First-principles data

* trigonal C<sub>2</sub>Cr<sub>3</sub>Hf<sub>2</sub>Ti (P3m1): DFT (PBEsol) volume 12.9 Å³ per atom